First-principles data

| crystal | space group | system | theory | remark | result |
|---|---|---|---|---|---|
| N2O adsorbed on fluorinated β-Ga2O3(010), with 2.9 terminal F and 8.7 bridging F per nm² | - | coverage 0.73 per nm², intact | r2SCAN+rVV10 | the surface is metastable, as it has a lower form | surface deformation energy 0.15 eV; deformation energy of the adsorbate 0.02 eV; adsorbate-slab interaction energy, excluding deformation energies -0.84 eV; ΔE_c,nl on adsorption (nonlocal dispersion term) -0.18 eV; adsorption-induced change in zero-point energy 0.04 eV; highest adsorbate harmonic frequency 2370 1/cm |
| SiO₂(101) surface (α-cristobalite) bearing 4.9 OH/nm² as single silanols | - | reaction O-Hf(C5H5)(NMe2)2* + H → O-Hf(C5H5)(NMe2)(NMeCH2)* + H2 (hydrogen abstraction by a radical; following O-H* + HfCp(NMe2)3 → O-Hf(C5H5)(NMe2)2* + HNMe2; the grafted Hf is bonded to one O of the surface), cell cross-section 1.63 nm² parallel to the surface | RPBE//r2SCAN+rVV10 | not checked against measurements | barrier height referenced to the adsorbed state -0.03 eV; E_TS − E(separated reactants) 0.02 eV; reverse barrier from the adsorbed products 0.74 eV; overall activation energy, largest rise from any state to a later one, with desorption included 0.05 eV |
| Y-doped wurtzite Ga₀.₇₅Sc₀.₂₅N with Y on 4.17% of cation sites | - | zero stress, single Ga₃₄Sc₁₂Y₂N₄₈ SQS, monodomain state | r2SCAN+rVV10 | not checked against measurements | e33 piezoelectric coefficient 1.71 C/m²; e31 piezoelectric coefficient -0.54 C/m²; e15 piezoelectric coefficient -0.29 C/m²; piezoelectric modulus e31,f of a laterally clamped film -1.39 C/m² |
| diamond cubic Si | #227 | substitutional Sn complexed with substitutional Zn, charge -1, spin 1/2, about C3v symmetry, nucleus: Si with 4 Si at 2.35 to 2.36 Å, 5.89 Å from the atom with the most spin, mean of 3 alike | HSE06 | the isotropic part lacks core polarization | smallest-magnitude principal value of the ²⁹Si hyperfine tensor -15.0 MHz; intermediate-magnitude principal value of the ²⁹Si hyperfine tensor -15.6 MHz; ²⁹Si A-tensor eigenvalue of greatest magnitude -27.1 MHz |
| HNEtMe adsorbed on bare Ge(100), with buckled dimers (p(2×2)) | - | adsorbed as the whole molecule, 0.78 per square nanometre | RPBE-D3//r2SCAN+rVV10 | the same calculation in r2SCAN+rVV10 missed its lab check | ΔE_ads (negative means binding) -1.23 eV |
| reaction AlH(CH₃)₂F* + IrF₅* → Al(CH₃)₂F* + IrHF₅* on the Al/Ir-terminated IrAl(110) surface | - | - | harmonic transition-state theory on r2SCAN+rVV10//rev-vdW-DF2 | the same calculation in rev-vdW-DF2 missed its lab check on barriers; a bond is so stretched that an adsorbate may be little more than its pieces; only an estimate, as no saddle converged | lg(k_f/s⁻¹) at 200 °C, site-normalised, unit coverages 2.1; lg(k_f/s⁻¹) at 300 °C, site-normalised, unit coverages 4.0; lg(k_f/s⁻¹) at 400 °C, site-normalised, unit coverages 5.4 |
| a-In–Ga–Zn–O with cation ratio In:Ga:Zn = 2:1:2 | - | Zn atom (bonded to 4 O at 1.91 to 2.03 Å), quenched, defect-free, sample ID 3 | LAK on r2SCAN geometries | such values missed their lab check; a learned potential made the glass | C_Q(⁶⁷Zn) 8.4 MHz |
| AlAs | #216 | substitutional Zr on the Al sublattice at an anti-phase boundary on (110), laterally displaced from the ideal structure, net charge +1 e (e > 0) | PBEsol on r2SCAN geometries | not checked against measurements | segregation energy at the site closest to the fault plane (negative = bound) 0.154 eV; minimum segregation energy among sites near the fault, negative if attractive -0.123 eV |
| Os | P63/mmc | - | PBEsol + non-self-consistent spin-orbit coupling on rescaled r2SCAN geometries | - | bulk DOS at the Fermi level 0.603 states/(eV atom) |
| the reaction Nb(CH3)* → Nb* + CH3* on Si-terminated NbSi2(10-12) | - | - | r2SCAN+rVV10//rev-vdW-DF2 | this method puts whole depositions too far uphill; the surface itself rearranges | energy change of the surface reaction, each species adsorbed on its own -0.36 eV |
| bare NiSi(010), in the setting Pnma, whose b is the shortest axis | - | reaction SiMe3(NMe2) → C5H14NSi* + H* (by C-H scission; SiMe3(NMe2) = (dimethylamino)trimethylsilane), 1.13 nm² cell | rev-vdW-DF2//r2SCAN+rVV10 | not checked against measurements; the slab has a lower form | energy change from isolated reactants to adsorbed products, surface annealed -0.82 eV |
| gas-phase reaction BH2Me → BH + CH4 | - | - | r2SCAN-D4//PBE0-D3(BJ) | not checked against measurements; the program warned about an electronic state | ΔH_298K for the reaction 371.9 kJ mol⁻¹ |
| α-Al₂O₃ | #167 | N interstitial defect, charge +1, spin 1, about C1 symmetry, nucleus: O with 1 N at 1.26 Å and 2 Al at 1.86 to 2.16 Å, 1.26 Å from the atom with the most spin | DD-PBE0 on HSE06 geometries | a lower, rearranged state exists; the ground state is unsure | isotropic hyperfine interaction with the oxygen-17 nucleus -28.9 MHz; axial component of the ¹⁷O hyperfine tensor, (A∥ − A_iso)/2 27.0 MHz; ¹⁷O quadrupole coupling constant -6.54 MHz; Voronoi spin population of the atom 0.554 electrons |
| initially bare TiN(100), then modified (N replaced by O: 8.4 per nm²) | - | recoil ejection of Ti from the surface, kick along the outward normal to the Ti atom, which has 2 Ti-N and 3 Ti-O bonds to the surface and lies 0.36 Å below the highest atom, 0.71 nm² cell at 0 K, one trajectory after a recoil of 6.922 eV | r2SCAN molecular dynamics | - | height gained by the titanium atom after 111.95 fs 3.51 angstrom; height gained by the titanium atom after 142.83 fs 4.02 angstrom |
| PdCd | #123 | relaxed using the r2SCAN functional | r²SCAN | - | areal ballistic conductance for transport normal to the (001) plane 0.814 ×10¹⁵ S/m²; areal ballistic conductance for transport normal to the (100) plane 0.607 ×10¹⁵ S/m²; areal ballistic conductance for transport normal to the (110) plane 0.518 ×10¹⁵ S/m²; areal ballistic conductance for transport normal to the (101) plane 0.635 ×10¹⁵ S/m²; areal ballistic conductance for transport normal to the (111) plane 0.613 ×10¹⁵ S/m² |
| amorphous In-Ga-Zn oxide (In:Ga:Zn = 3:2:1) | - | In atom (bonded to 6 O; 3.07 Å from the defect) at interstitial H (charge +1; as a hydroxyl; nearest metals Ga at 2.4 Å, In at 2.6 Å, In at 2.9 Å, In at 2.9 Å and In at 3.1 Å) | r²SCAN | such values missed their lab check, which had only other elements; a learned potential made the glass; includes a lasting rearrangement of the glass | ¹¹⁵In NQCC (C_Q) 291 MHz; η_Q 0.75 |
| fcc Cu(111) / W-terminated W5Si3-type W5Si3(110) junction | - | lowest layer listed first, 12 and 2 surface cells matched, strain within 1.8%, close-packed rows parallel | r2SCAN + Landauer transport | this method missed its lab check on sharp joins of pure metals; an idealized interface; may not be converged; a lower structure may exist | specific resistance 2.59 fΩ m²; mean electron reflectivity seen from the lower Cu 77.7 %; average electron reflection probability on incidence from the upper W₅Si₃ 51.0 %; Landauer conductance per unit cross-sectional area 0.2484 ×10¹⁵ S/m² |
| interstitial F in a stack of amorphous HfO2 between TiN(001) electrodes | - | 1.7 Å from the electrode's outer plane at interface 1, 8.6×10¹³ per cm² | HSE06 | one site in one model | number of electrons transferred from the defect to the electrode (Bader) -0.47; fluorine Bader charge -0.80 e |
| amorphous In-Ga-Zn oxide (In:Ga:Zn = 1:3:6) | - | Zn atom (neighbours O at 1.90, 1.94, 2.02 and 2.04 Å; nearest metal Ga at 2.88 Å; 4.12 Å from the defect) at interstitial H (charge 0; as H on metal; nearest metals Zn at 1.7 Å, In at 2.3 Å, Zn at 2.5 Å, Ga at 2.6 Å and Ga at 3.2 Å) | HSE06 on r2SCAN geometries | a learned potential made the glass; the structure isn't a minimum in HSE06; the isotropic part lacks core polarization; this form is never the stable one in HSE06 | isotropic part of the ⁶⁷Zn hyperfine interaction 3.5 MHz; principal ⁶⁷Zn hyperfine coupling constant of smallest magnitude 0.1 MHz; ⁶⁷Zn hyperfine coupling A_yy (intermediate-magnitude principal value) 2.1 MHz; zinc-67 principal hyperfine parameter A of largest magnitude 8.3 MHz |
| diamond (C) | - | substitutional Nb, lowest-energy configuration for each charge state | HSE06 | - | relaxation volume of the defect with charge -1, electron chemical potential at the VBM 15.3 Å^3; relaxation volume of the defect with charge -1, electron chemical potential at the CBM 14.5 Å^3; dΔE_f/dε for (001) in-plane biaxial strain (positive in tension), q = -1, ε_F = 0 at the VBM -792 meV/%; formation energy change per unit tensile strain under [110] uniaxial stress, q = -1, E_F at the valence band maximum -392 meV/% |
| O vacancy with one H inside, in amorphous InZnO (cation ratio In:Zn = 5:1) | - | mean over 6 sites with 3 In around the site, Fermi level at the conduction band minimum, against ½O2 and ½H2 | HSE06 | a learned potential made the glass; not checked against measurements; some of its traps are shallow in r2SCAN, and may ionise in a larger cell | ΔE_f (charge -1) 4.77 eV |
| β-Ga2O3 (C2/m) with Ta on 1.67% of the Ga sites (6.3×10²⁰ cm⁻³) | - | periodic array of neutral dopants, site beside 6 O, at the undoped r2SCAN lattice, no spin-orbit coupling | r²SCAN | not checked against measurements; one dopant per cell can't show mixed charge states | no. of mobile electrons per dopant atom 1 |
| near-interface regular Al–O bond, a-HfO₂ on a-Al₂O₃ | - | 0.3 Å into the amorphous Al2O3 from interface 2, total charge 0, reaction: among the atoms of Al-O + H2, a step that breaks H-H and forms Hf-H, Hf-H and O-H | r²SCAN | one path at one site in one model; not checked against measurements | energy of reaction (final minus initial state) 0.98 eV |
| an isolated pair of neutral C and V atoms | - | lowest electronic state found, relative to the separate atoms | scalar-relativistic Hartree-Fock | not checked against measurements | interaction energy at a separation of 1.4 Å 2.285 eV |
| gaseous B(OH)2 | - | - | ωB97M-V//PBE0-D3(BJ) | - | spin multiplicity 2S+1 of the electronic ground state 2 |
| wurtzite Al0.75Sc0.25N with Gd on 8.33% of the cation sites | - | stress-free, one quasi-random Al32Sc12Gd4N48 cell, uniform polarization reversal through the layered hexagonal structure | LDA | not checked against measurements | ferroelectric switching barrier 98.9 meV per formula unit; energy offset of the reversed-polarization state from the starting state, without dopant migration 14.9 meV per formula unit |
| Si-terminated CaF2-type CoSi₂(111) with randomly deposited, annealed C at a coverage of 8.2 atoms nm⁻² | - | 2 samples averaged, outermost atomic plane 0.77 Å from the next (Co) plane at cleavage, simulation cell area 147 Å² | LAK + Boltzmann transport | the same calculation in r2SCAN missed its lab check on pure metals | diffuse scattering fraction 1 - p (0 for specular scattering) 0.792; Δρ·d per surface, thick-film limit 15.08 μΩ cm nm |
| gas-phase silylation MoH2Cp2 + SiH2Cl2 → MoH(SiHCl2)Cp2 + H2 | - | - | r2SCAN-D4//ωB97X-D3(BJ) | not checked against measurements | singlet TS enthalpy relative to isolated reactants (T = 298 K) 151.0 kJ mol⁻¹ |
| amorphous WO₃ with 4.1 OH/nm² (model of the native oxide on W) | - | reaction O-H* + Ru(EtCp)(NC4H4) → O-Ru(EtCp)* + pyrrole (Ru(EtCp)(NC4H4) = (ethylcyclopentadienyl)(pyrrolyl)ruthenium), 1.46 nm² periodic slab, gas held at 10 Pa | transition-state theory on optB88-vdW//r2SCAN+rVV10 | not checked against measurements; one patch of a glass that a learned potential made | activation energy from the local Arrhenius slope for gaseous product desorption at 250 °C 0.81 eV; 250 °C desorption rate constant of the gaseous product, as log10(k/s⁻¹) 9.9 |
| m-HfO₂ | - | Sn at the Hf position complexed with a missing O atom, on O bonded to 3 Hf at 2.08 Å on average, magnetization 0 μB per cell at charge +2 and 1 μB per cell at charge +1, not the lowest-energy form at charge +1 | HISS + one-dimensional multiphonon theory with HSE06 coupling | one charge is never the lowest (negative U); near or past the s-wave limit, so it only shows fast capture; such values missed their lab check badly, and real capture can be far faster | σ_n (direct multiphonon, 300 K, q = +2) 1.1e-14 cm² |
| isolated neutral S–Se atom pair | - | lowest electronic state found, head-on collision, vs. center-of-mass energy | scalar-relativistic Hartree-Fock | not checked against measurements | minimum approach distance at an energy of 1000 eV 0.515 angstrom; minimum approach distance at an energy of 3000 eV 0.3394 angstrom |
| polar orthorhombic (Pca21) HfO2 with Ca on 3.12% of the cation sites and compensating vacancies on 1.56% of the O sites | - | (111) film at 0% biaxial strain, one quasi-random Hf31CaO63 cell, uniform polarization reversal through the tetragonal structure | r2SCAN+rVV10 | - | average relative displacement of anions and cations on polarization reversal 0.535 angstrom; path-averaged effective charge of an anion -1.95 e |